Sc3Si2 (space group P4/mbm), As substituting for Si, 1 in 12 | DFT-LDA (remark: doubtful: it includes the strain energy of another functional's geometry) | ΔE_sub -1.10 eV
Fe3Al (space group Fm-3m), scandium-on-iron substitution (next to 4 Al and 4 Fe), 1 out of 24 | SevenNet-0 (machine-learned potential) | ΔE_sub 0.43 eV
SnGe5Si2 (space group I-4), Sb substituting for Sn, 1 in 5 | HSE (remark: doubtful: it includes the strain energy of another functional's geometry) | ΔE_sub 0.89 eV
ZrSn2S3Se3 (space group P3m1), arsenic-on-sulfur substitution (site 3 of 3), 1 out of 12 | r2SCAN+D3(BJ) | ΔE_sub 2.04 eV
EuFe4P12 (space group Im-3), Co substituting for Fe, 1 in 8 | r²SCAN (remark: doubtful: it includes the strain energy of another functional's geometry) | ΔE_sub -0.85 eV
Na2LiRhH6 (space group Fm-3m), magnesium-on-lithium substitution, 1 out of 4 | GAM (remark: doubtful) | ΔE_sub 1.60 eV
palmierite-type Sr3V2O8, phosphorus-on-vanadium substitution, 1 out of 8 | DFT-LDA (remark: doubtful: it includes the strain energy of another functional's geometry) | ΔE_sub -0.63 eV
Y3Sc5N8 (space group C2/m), C substituting for N (site 1 of 4), 1 in 16 | PET-OMat-S (machine-learned potential) | ΔE_sub 3.80 eV
Ca2Bi2O7 (space group Imma), arsenic-on-bismuth substitution (site 1 of 2), 1 out of 8 | r²SCAN | ΔE_sub -1.18 eV
Mg2SeTe (space group R3m), Bi substituting for Se, 1 in 16 | r²SCAN | ΔE_sub 3.45 eV
Zr3AlC2 MAX phase (space group P63/mmc), nitrogen-on-carbon substitution, 1 out of 16 | r²SCAN | ΔE_sub -1.95 eV
HfTiSi2O8 (space group Pm), nitrogen-on-oxygen substitution (site 8 of 8), 1 out of 32 | MACE-MPA-0 (machine-learned potential) | ΔE_sub 4.63 eV